First-principles data

## single copper adatom on W(110) whose surface layer is a quarter Mn
PBEsol results
remark: the added element's arrangement is assumed
dTS(ad–W), shortest, lowest-barrier hop: 2.46 Å
Δz from the clean surface's topmost atom, at the saddle point of the hop with the lowest activation energy: 2.04 Å
Bader partial charge at the lowest-barrier hop's transition state: -0.19 e
magnitude of the Hirshfeld atomic spin population N↑ − N↓ of the adatom at the easiest hop's saddle point: 0.00 μ_B